First-principles data

Crystal, Symmetry, Method, Total magnetic moment per atom [μ_B/atom]
HfMoSe4, C2/m, HSE06 hybrid DFT, 0.34